DFT results

Task: estimate the M08-SO result for Kr (Fm-3m).
Answer: computed energy band gap 9.91 eV
When Kr (solid) is measured, the band gap is 11.6 eV (direct).

Q: What does GGA-PBEsol give for Ti4IrNi3 (R-3m) (+0.8% biaxial strain in the (0001) plane)?
A: The computed energy band gap is 0.00 eV.

Task: estimate the r2SCAN meta-GGA result for monoclinic As1 In4 N2 P1 (Cm).
Answer: computed energy band gap 0.00 eV

Q: What does r2SCANh give for monoclinic nickel oxalate (P2$_1$/c)?
A: The computed energy band gap is 3.87 eV.

Task: estimate the GW (G0W0@r2SCAN) result for cadmium silicon phosphide chalcopyrite ([110] axis strained uniaxially by -2.4%).
Answer: computed energy band gap 2.12 eV
As measured, unstrained CdSiP2 (chalcopyrite, I-42d) has a band gap of 2.2 eV (298 K).

Q: What does HSE06 hybrid DFT give for trigonal C1 Ge3 Si2 (P3m1) (sheared by +4.5% between the [11$\bar{2}$0] and [0001] axes)?
A: The computed energy band gap is 0.00 eV.

Task: estimate the HISS result for MnAu2Al (Pmmm) (on the lattice of MnAu2Ga).
Answer: computed energy band gap 0.00 eV

Q: What does HSE06 hybrid DFT give for monoclinic K1 Li1 Mg3 O4 (Cm)?
A: The computed energy band gap is 5.04 eV.

Task: estimate the HSE06 hybrid DFT result for orthorhombic zinc tungstate (Pnc2).
Answer: computed energy band gap 4.09 eV

Task: estimate the DFT-LDA result for cubic Cu1 Ni2 Sn1 (Fm$\bar{3}$m) (sheared by +4.5% between the [110] and [001] axes).
Answer: computed energy band gap 0.00 eV

Q: What does GGA-PBEsol give for KAuCl4 (P21/c) (+2.4% uniaxial strain along [010])?
A: The computed energy band gap is 1.41 eV.

Q: What does MS2 give for RbPbRhF6 (F-43m) (on the lattice of RbBaRhF6)?
A: The computed energy band gap is 2.04 eV.